Relaxed structures from a DFT study of CH2CH2OH adsorbed on Mo(110) precovered with 1.8 CH2CHCHCH2 per nm²

They can include metastable forms and reference structures, such as a clean host or a free molecule. Learned potentials proposed many of the starting structures, and made any amorphous part.

A slab (C10H17Mo64O), relaxed in rev-vdW-DF2 with the first 32 atoms held:
92
Lattice="10.9074 0 0 -3.6358 10.2836 0 0 0 25" pbc="T T F"
Mo 0 0 6
Mo 2.727 0 6
Mo 5.454 0 6
Mo 8.181 0 6
Mo -0.909 2.571 6
Mo 1.818 2.571 6
Mo 4.545 2.571 6
Mo 7.272 2.571 6
Mo -1.818 5.142 6
Mo 0.909 5.142 6
Mo 3.636 5.142 6
Mo 6.363 5.142 6
Mo -2.727 7.713 6
Mo 0 7.713 6
Mo 2.727 7.713 6
Mo 5.454 7.713 6
Mo 0.909 1.285 8.226
Mo 3.636 1.285 8.226
Mo 6.363 1.285 8.226
Mo 9.089 1.285 8.226
Mo 0 3.856 8.226
Mo 2.727 3.856 8.226
Mo 5.454 3.856 8.226
Mo 8.181 3.856 8.226
Mo -0.909 6.427 8.226
Mo 1.818 6.427 8.226
Mo 4.545 6.427 8.226
Mo 7.272 6.427 8.226
Mo -1.818 8.998 8.226
Mo 0.909 8.998 8.226
Mo 3.636 8.998 8.226
Mo 6.363 8.998 8.226
Mo 2.714 0.005 10.447
Mo 5.462 0.032 10.444
Mo 9.086 5.116 10.426
Mo 6.386 5.156 10.434
Mo -0.901 2.548 10.464
Mo 1.83 2.558 10.454
Mo 4.558 2.56 10.472
Mo 7.289 2.587 10.49
Mo 0.929 5.128 10.469
Mo 3.652 5.142 10.498
Mo -0.004 7.729 10.454
Mo 2.72 7.713 10.465
Mo 5.463 7.724 10.469
Mo 8.179 7.699 10.454
Mo 4.518 10.268 10.452
Mo 7.268 10.278 10.495
Mo -0.868 6.359 12.54
Mo 3.582 1.243 12.59
Mo 8.228 3.828 12.636
Mo 0.07 3.878 12.554
Mo 7.332 6.425 12.595
Mo 4.495 6.464 12.644
Mo 0.903 8.906 12.604
Mo 3.654 8.989 12.595
Mo 6.329 9.028 12.626
Mo 0.933 1.278 12.7
Mo 6.276 1.258 12.715
Mo 9.083 1.307 12.658
Mo 2.757 3.896 12.666
Mo 5.494 3.887 12.688
Mo 1.874 6.443 12.725
Mo -1.852 8.972 12.706
C -0.738 7.711 14.416
C 7.726 8.116 14.424
H -1.061 6.591 14.499
C 4.949 1.294 14.571
C 9.068 2.537 14.611
C 4.498 3.795 14.593
C 5.084 5.142 14.582
H 7.582 6.997 14.625
C 0.732 7.867 14.592
H 3.819 1.182 14.678
C 5.409 2.666 14.77
H 8.53 3.518 14.787
H 3.4 3.672 14.826
H 4.326 5.946 14.783
C -1.83 8.56 14.846
O 0.42 1.6 14.919
H 1.204 6.885 14.874
H 6.904 8.664 14.937
H -0.004 3.662 14.98
H 5.401 0.52 15.206
H 8.447 1.806 15.166
H 5.988 5.297 15.186
H 1.315 1.834 15.251
C -0.489 2.7 15.281
H 1.086 8.61 15.328
H 6.279 2.83 15.417
H -1.7 9.357 15.583
H -0.552 2.693 16.385

A slab (C10H17Mo64O), relaxed in rev-vdW-DF2 with the first 32 atoms held:
92
Lattice="10.9074 0 0 -3.6358 10.2836 0 0 0 25" pbc="T T F"
Mo 0 0 6
Mo 2.727 0 6
Mo 5.454 0 6
Mo 8.181 0 6
Mo -0.909 2.571 6
Mo 1.818 2.571 6
Mo 4.545 2.571 6
Mo 7.272 2.571 6
Mo -1.818 5.142 6
Mo 0.909 5.142 6
Mo 3.636 5.142 6
Mo 6.363 5.142 6
Mo -2.727 7.713 6
Mo 0 7.713 6
Mo 2.727 7.713 6
Mo 5.454 7.713 6
Mo 0.909 1.285 8.226
Mo 3.636 1.285 8.226
Mo 6.363 1.285 8.226
Mo 9.089 1.285 8.226
Mo 0 3.856 8.226
Mo 2.727 3.856 8.226
Mo 5.454 3.856 8.226
Mo 8.181 3.856 8.226
Mo -0.909 6.427 8.226
Mo 1.818 6.427 8.226
Mo 4.545 6.427 8.226
Mo 7.272 6.427 8.226
Mo -1.818 8.998 8.226
Mo 0.909 8.998 8.226
Mo 3.636 8.998 8.226
Mo 6.363 8.998 8.226
Mo -0.885 2.591 10.441
Mo 3.651 5.159 10.421
Mo 2.69 7.715 10.44
Mo 7.27 10.274 10.437
Mo 5.451 0.012 10.461
Mo 8.194 -0.001 10.454
Mo 1.801 2.578 10.464
Mo 4.543 2.58 10.491
Mo 7.283 2.57 10.465
Mo -1.801 5.124 10.481
Mo 6.373 5.144 10.471
Mo 0.918 5.158 10.468
Mo -0.02 7.723 10.467
Mo 5.439 7.707 10.457
Mo 8.174 7.709 10.489
Mo -0.912 10.275 10.479
Mo 9.005 1.248 12.607
Mo 0.873 1.252 12.573
Mo 3.671 1.329 12.623
Mo 5.503 3.822 12.643
Mo 8.155 3.848 12.603
Mo 7.275 6.413 12.61
Mo 1.782 6.465 12.568
Mo 4.536 6.47 12.588
Mo 3.52 9.008 12.555
Mo 6.358 1.331 12.71
Mo 0.016 3.785 12.733
Mo 2.746 3.901 12.676
Mo -0.89 6.38 12.654
Mo -1.787 9.047 12.675
Mo 0.842 8.989 12.694
Mo 6.361 8.965 12.704
C 5.973 7.419 14.431
C 4.792 9.595 14.409
H 3.839 8.923 14.502
C 8.094 0.75 14.597
C 0.482 2.512 14.578
C 2.982 2.945 14.595
C 4.055 3.948 14.577
H 4.956 6.928 14.625
H 0.778 1.416 14.669
C -0.511 8.928 14.68
H 3.229 1.876 14.831
C 1.61 3.42 14.769
H 5.068 3.505 14.78
C 5.952 8.845 14.842
H 7.009 0.872 14.869
O -1.224 6.628 14.879
H -1.45 9.498 14.91
H 6.744 6.82 14.959
H 0.287 9.627 15.011
H -0.395 2.655 15.221
H 3.899 4.855 15.175
H 8.673 1.319 15.344
H -1.105 5.762 15.317
H 1.472 4.3 15.408
C -0.429 7.679 15.526
H 0.616 7.333 15.6
H 6.658 9.232 15.583
H -0.847 7.812 16.54

A slab (C10H17Mo64O), relaxed in rev-vdW-DF2 with the first 32 atoms held:
92
Lattice="10.9074 0 0 -3.6358 10.2836 0 0 0 25" pbc="T T F"
Mo 0 0 6
Mo 2.727 0 6
Mo 5.454 0 6
Mo 8.181 0 6
Mo -0.909 2.571 6
Mo 1.818 2.571 6
Mo 4.545 2.571 6
Mo 7.272 2.571 6
Mo -1.818 5.142 6
Mo 0.909 5.142 6
Mo 3.636 5.142 6
Mo 6.363 5.142 6
Mo -2.727 7.713 6
Mo 0 7.713 6
Mo 2.727 7.713 6
Mo 5.454 7.713 6
Mo 0.909 1.285 8.226
Mo 3.636 1.285 8.226
Mo 6.363 1.285 8.226
Mo 9.089 1.285 8.226
Mo 0 3.856 8.226
Mo 2.727 3.856 8.226
Mo 5.454 3.856 8.226
Mo 8.181 3.856 8.226
Mo -0.909 6.427 8.226
Mo 1.818 6.427 8.226
Mo 4.545 6.427 8.226
Mo 7.272 6.427 8.226
Mo -1.818 8.998 8.226
Mo 0.909 8.998 8.226
Mo 3.636 8.998 8.226
Mo 6.363 8.998 8.226
Mo 2.759 0.008 10.446
Mo 1.81 2.545 10.444
Mo 7.256 2.595 10.446
Mo 6.338 5.138 10.443
Mo -0.009 7.711 10.43
Mo -0.911 2.588 10.471
Mo 4.546 2.587 10.479
Mo 0.905 5.132 10.499
Mo 3.634 5.133 10.472
Mo 9.072 5.137 10.46
Mo -2.719 7.727 10.471
Mo 2.704 7.691 10.451
Mo 5.441 7.742 10.481
Mo -3.619 10.273 10.463
Mo 1.829 10.275 10.466
Mo 4.555 10.282 10.466
Mo 9.186 1.338 12.547
Mo 3.611 1.212 12.645
Mo 0.913 1.302 12.602
Mo 6.397 1.394 12.589
Mo 0.059 3.852 12.64
Mo 8.188 3.91 12.636
Mo 4.544 6.422 12.577
Mo 1.822 6.458 12.629
Mo 7.161 6.454 12.57
Mo -1.919 8.975 12.642
Mo 0.941 9.007 12.623
Mo 2.748 3.809 12.66
Mo 5.428 3.826 12.684
Mo -0.906 6.4 12.699
Mo 3.669 9.148 12.715
Mo 6.337 9.059 12.772
C -1.269 4.838 14.41
C -2.445 7.013 14.429
C 6.945 0.008 14.531
H 7.514 6.339 14.518
O 3.276 6.363 14.511
H 8.636 4.315 14.637
C 0.758 10.096 14.577
H 6.855 1.112 14.749
C 3.922 3.991 14.653
C -2.775 8.446 14.653
C 2.1 9.485 14.707
C 4.642 9.658 14.736
H 4.4 0.925 14.754
H 5.037 3.814 14.781
C -1.285 6.256 14.843
H -0.471 4.24 14.91
H 9.061 0.112 14.99
H 3.258 7.21 15.007
H 7.075 8.556 14.986
H 3.465 3.102 15.119
H -0.004 9.635 15.217
C 3.529 5.207 15.444
H 2.154 8.657 15.435
H -2.148 9.014 15.362
H 4.659 8.848 15.488
H -0.571 6.634 15.581
H 2.587 5.051 15.989
H 4.315 5.572 16.128

A slab (C10H17Mo64O), relaxed in rev-vdW-DF2 with the first 32 atoms held:
92
Lattice="10.9074 0 0 -3.6358 10.2836 0 0 0 25" pbc="T T F"
Mo 0 0 6
Mo 2.727 0 6
Mo 5.454 0 6
Mo 8.181 0 6
Mo -0.909 2.571 6
Mo 1.818 2.571 6
Mo 4.545 2.571 6
Mo 7.272 2.571 6
Mo -1.818 5.142 6
Mo 0.909 5.142 6
Mo 3.636 5.142 6
Mo 6.363 5.142 6
Mo -2.727 7.713 6
Mo 0 7.713 6
Mo 2.727 7.713 6
Mo 5.454 7.713 6
Mo 0.909 1.285 8.226
Mo 3.636 1.285 8.226
Mo 6.363 1.285 8.226
Mo 9.089 1.285 8.226
Mo 0 3.856 8.226
Mo 2.727 3.856 8.226
Mo 5.454 3.856 8.226
Mo 8.181 3.856 8.226
Mo -0.909 6.427 8.226
Mo 1.818 6.427 8.226
Mo 4.545 6.427 8.226
Mo 7.272 6.427 8.226
Mo -1.818 8.998 8.226
Mo 0.909 8.998 8.226
Mo 3.636 8.998 8.226
Mo 6.363 8.998 8.226
Mo 5.433 0 10.445
Mo -1.786 5.149 10.429
Mo 2.718 7.746 10.44
Mo 5.457 7.712 10.445
Mo 8.187 7.675 10.448
Mo 2.743 0.003 10.467
Mo 8.178 0.001 10.46
Mo 1.817 2.572 10.473
Mo 4.535 2.596 10.464
Mo 7.269 2.572 10.472
Mo 10.002 2.552 10.468
Mo 0.893 5.14 10.466
Mo 6.371 5.138 10.465
Mo 3.628 5.151 10.49
Mo 0.004 7.716 10.475
Mo -3.629 10.273 10.488
Mo 7.286 6.425 12.546
Mo 3.614 8.989 12.538
Mo 3.647 1.324 12.613
Mo 6.375 1.288 12.554
Mo -0.022 3.823 12.613
Mo 8.132 3.853 12.597
Mo 4.584 6.391 12.623
Mo 6.304 9.04 12.638
Mo 9.11 1.237 12.664
Mo 0.871 1.264 12.664
Mo 2.751 3.87 12.659
Mo 5.465 3.908 12.684
Mo -0.852 6.335 12.719
Mo 1.841 6.461 12.684
Mo -1.841 8.966 12.682
Mo 0.857 9.092 12.733
O 7.644 1.389 14.511
C 4.031 0.059 14.608
C 7.016 3.757 14.628
C -0.412 5.093 14.603
C 2.095 5.516 14.599
C 3.163 6.528 14.566
C 7.75 8.856 14.562
C -2.104 9.884 14.608
H 3.73 1.149 14.721
H 5.888 3.867 14.75
H -0.127 3.999 14.721
C 0.724 5.998 14.769
H 4.181 6.092 14.76
H 6.725 9.28 14.762
C -0.727 9.42 14.775
H 1.263 0.659 14.876
H 2.346 4.45 14.855
H 7.766 0.539 14.996
H 7.401 4.67 15.114
H -1.284 5.266 15.247
H 3.017 7.438 15.166
H 7.904 7.945 15.16
H 1.271 10.186 15.252
C 7.454 2.561 15.432
H 0.594 6.879 15.408
H -0.582 8.54 15.412
H 8.427 2.732 15.917
H 6.713 2.216 16.175

A slab (C10H17Mo64O), relaxed in rev-vdW-DF2 with the first 32 atoms held:
92
Lattice="10.9074 0 0 -3.6358 10.2836 0 0 0 25" pbc="T T F"
Mo 0 0 6
Mo 2.727 0 6
Mo 5.454 0 6
Mo 8.181 0 6
Mo -0.909 2.571 6
Mo 1.818 2.571 6
Mo 4.545 2.571 6
Mo 7.272 2.571 6
Mo -1.818 5.142 6
Mo 0.909 5.142 6
Mo 3.636 5.142 6
Mo 6.363 5.142 6
Mo -2.727 7.713 6
Mo 0 7.713 6
Mo 2.727 7.713 6
Mo 5.454 7.713 6
Mo 0.909 1.285 8.226
Mo 3.636 1.285 8.226
Mo 6.363 1.285 8.226
Mo 9.089 1.285 8.226
Mo 0 3.856 8.226
Mo 2.727 3.856 8.226
Mo 5.454 3.856 8.226
Mo 8.181 3.856 8.226
Mo -0.909 6.427 8.226
Mo 1.818 6.427 8.226
Mo 4.545 6.427 8.226
Mo 7.272 6.427 8.226
Mo -1.818 8.998 8.226
Mo 0.909 8.998 8.226
Mo 3.636 8.998 8.226
Mo 6.363 8.998 8.226
Mo 2.733 0.023 10.426
Mo 1.783 2.564 10.443
Mo 6.362 5.143 10.441
Mo 5.481 7.737 10.445
Mo 0.015 0.006 10.486
Mo 5.464 0.007 10.469
Mo -0.909 2.571 10.458
Mo 4.535 2.57 10.455
Mo 7.271 2.574 10.491
Mo 3.65 5.148 10.452
Mo 9.084 5.134 10.476
Mo 0.9 5.157 10.463
Mo -0.007 7.724 10.496
Mo 2.734 7.711 10.466
Mo 8.164 7.717 10.474
Mo 4.556 10.255 10.46
Mo 2.652 3.881 12.531
Mo 0.945 1.3 12.626
Mo 3.636 1.338 12.598
Mo 6.377 1.271 12.623
Mo 9.085 1.281 12.617
Mo 8.173 3.869 12.646
Mo 4.457 6.398 12.604
Mo 7.237 6.388 12.583
Mo 0.949 8.964 12.645
Mo 3.621 9.011 12.601
Mo 5.465 3.823 12.712
Mo -0.064 3.901 12.659
Mo -0.894 6.445 12.671
Mo 1.805 6.479 12.712
Mo 6.378 8.941 12.731
Mo -1.787 9.027 12.687
C 5.071 2.282 14.43
C 9.417 2.829 14.419
C 3.898 4.468 14.398
H 2.938 3.789 14.464
H 4.051 1.782 14.617
C 3.547 5.901 14.595
C 6.825 7.67 14.581
C -1.576 8.056 14.598
C -0.488 9.046 14.591
H 9.116 1.757 14.678
H 0.52 3.857 14.674
H 7.092 6.569 14.687
H -1.351 6.978 14.84
C -2.939 8.556 14.769
H 0.518 8.589 14.789
O 0.621 1.77 14.942
C 5.041 3.707 14.852
H 2.459 6.015 14.861
H 5.839 1.681 14.964
H 1.579 1.984 15.046
H 8.652 3.43 14.964
C -0.125 3.007 15.085
H 5.944 7.851 15.209
H -0.634 9.944 15.207
H 4.118 6.473 15.346
H -3.071 9.454 15.383
H 5.735 4.088 15.606
H -0.212 3.252 16.159

A slab (C10H17Mo64O), relaxed in rev-vdW-DF2 with the first 32 atoms held:
92
Lattice="10.9074 0 0 -3.6358 10.2836 0 0 0 25" pbc="T T F"
Mo 0 0 6
Mo 2.727 0 6
Mo 5.454 0 6
Mo 8.181 0 6
Mo -0.909 2.571 6
Mo 1.818 2.571 6
Mo 4.545 2.571 6
Mo 7.272 2.571 6
Mo -1.818 5.142 6
Mo 0.909 5.142 6
Mo 3.636 5.142 6
Mo 6.363 5.142 6
Mo -2.727 7.713 6
Mo 0 7.713 6
Mo 2.727 7.713 6
Mo 5.454 7.713 6
Mo 0.909 1.285 8.226
Mo 3.636 1.285 8.226
Mo 6.363 1.285 8.226
Mo 9.089 1.285 8.226
Mo 0 3.856 8.226
Mo 2.727 3.856 8.226
Mo 5.454 3.856 8.226
Mo 8.181 3.856 8.226
Mo -0.909 6.427 8.226
Mo 1.818 6.427 8.226
Mo 4.545 6.427 8.226
Mo 7.272 6.427 8.226
Mo -1.818 8.998 8.226
Mo 0.909 8.998 8.226
Mo 3.636 8.998 8.226
Mo 6.363 8.998 8.226
Mo 2.753 0.014 10.433
Mo 6.353 5.141 10.441
Mo -1.81 5.171 10.444
Mo 1.826 10.252 10.431
Mo 0.015 0 10.491
Mo 8.201 0 10.457
Mo 1.827 2.582 10.47
Mo 4.546 2.557 10.46
Mo 7.268 2.586 10.452
Mo 9.991 2.575 10.463
Mo 0.883 5.129 10.457
Mo 3.628 5.135 10.496
Mo -2.716 7.7 10.465
Mo 0.012 7.731 10.484
Mo 2.73 7.698 10.468
Mo 5.449 7.702 10.469
Mo 6.412 1.195 12.544
Mo 0.861 1.328 12.637
Mo 3.694 1.284 12.595
Mo 0.015 3.838 12.6
Mo 8.169 3.758 12.607
Mo 2.695 3.885 12.644
Mo 1.786 6.419 12.644
Mo 7.219 6.386 12.585
Mo 0.937 8.958 12.645
Mo 3.662 8.999 12.606
Mo 6.404 9.051 12.636
Mo 9.144 1.301 12.715
Mo 5.413 3.842 12.714
Mo -1.018 6.388 12.708
Mo 4.581 6.434 12.667
Mo -1.779 9.03 12.687
C 6.537 2.564 14.411
C 4.092 2.951 14.427
H 6.223 1.44 14.494
O 3.984 7.724 14.54
C 1.432 0.011 14.575
H 3.958 1.829 14.621
C 8.006 2.728 14.595
C 8.556 6.447 14.574
C 1.537 7.586 14.635
C -2.8 8.953 14.58
H 7.428 6.325 14.677
H 0.677 0.822 14.766
C -1.904 7.822 14.778
H 1.04 8.598 14.758
H 6.999 8.842 14.786
H 8.483 1.746 14.872
C 5.441 3.401 14.851
H 3.265 3.485 14.947
H 4.787 8.008 15.03
H 0.816 6.879 15.082
H 2.329 0.158 15.191
H -1.897 5.677 15.212
H 8.353 3.469 15.336
H -1.043 7.992 15.433
C 2.797 7.569 15.451
H 5.569 4.193 15.594
H 2.932 6.608 15.968
H 2.884 8.406 16.165
